First-principles data

crystal & space group & functional & remark & result \\
\hline
tetragonal Zr$_2$Ni$_2$AlSb & I$\bar{4}$2d & HSE06 + SOC & - & undoped carriers of each sign (600 K) 2.2e+17 per cm³; undoped carriers of each sign (900 K) 4.8e+18 per cm³ \\
TiAsTe & Immm & r2SCAN + SOC & The undoped crystal's own electrons and holes change the coefficient by 10 μV/K or more up to 10²¹ per cm³ at 300 K, up to 10²¹ at 600 K and up to 10²¹ at 900 K, and the second set's often at heavier doping and lower temperature too. Those values, of which some even have their sign reversed, hang on the overlap, and on giving electrons and holes the same relaxation time. r2SCAN can close a real gap. HSE06 gives these bands no gap & undoped carriers of each sign (300 K) 2.3e+20 per cm³; undoped carriers of each sign (600 K) 2.9e+20 per cm³; undoped carriers of each sign (900 K) 4.1e+20 per cm³ \\